{"compound": "the gas-phase reaction Ta(NEt)Et3 → Ta(NEt)Et2 + Et", "method": "r²SCAN-D4//PBE0-D3(BJ)", "enthalpy of bond dissociation at 298 K [kJ/mol]": 284.1}
{"compound": "the gas-phase reaction ScCp2(NH2) → ScCp2 + NH2", "method": "ωB97M(2)//PBE0-D3(BJ)", "remark": "not checked against measurements", "enthalpy of bond dissociation at 298 K [kJ/mol]": 402.9}
{"compound": "gas-phase reaction GaMe3(NHMe2) → GaMe3 + HNMe2", "method": "r²SCAN-D4//PBE0-D3(BJ)", "remark": "this method missed its lab check", "enthalpy of bond dissociation at 298 K [kJ/mol]": 86.0}
{"compound": "gas-phase reaction CuCp(PMe3) → CuCp + PMe3", "method": "ωB97M(2)//PBE0-D3(BJ)", "remark": "this method missed its lab check", "enthalpy of bond dissociation at 298 K [kJ/mol]": 243.3}
{"compound": "gas-phase reaction Sb(OSiMe3)3 → Sb(OSiMe3)2 + OSiMe3", "method": "PBE0-D3(BJ)", "remark": "not checked against measurements", "enthalpy of bond dissociation at 298 K [kJ/mol]": 388.4, "ΔS of reaction at T = 298 K and p = 1 bar [J/(mol K)]": 214}
{"compound": "gas-phase reaction AlCl2(NMe2) → AlCl(NMe2) + Cl", "method": "ωB97M(2)//PBE0-D3(BJ)", "remark": "not checked against measurements", "enthalpy of bond dissociation at 298 K [kJ/mol]": 494.0}
{"compound": "gas-phase reaction TiH(NMe2)3 → TiH(NMe2)2 + NMe2", "method": "r²SCAN-D4//PBE0-D3(BJ)", "remark": "not checked against measurements", "enthalpy of bond dissociation at 298 K [kJ/mol]": 337.3}
{"compound": "the gas-phase reaction InBr3(OMe2) → InBr3 + Me2O", "method": "PBE0-D3(BJ)", "remark": "this method missed its lab check", "enthalpy of bond dissociation at 298 K [kJ/mol]": 84.1, "ΔS of reaction at T = 298 K and p = 1 bar [J/(mol K)]": 148}